Simulation summary

RbAgF6 [R-3m], at 1.5 GPa by DFT (r2SCAN) => volume 15.2 Å³/atom
cesium magnesium silver sulfide CsMgAgS2 [Cmme], +3% biaxial strain in the (010) plane by HISS+SOC => volume 29.1 Å³/atom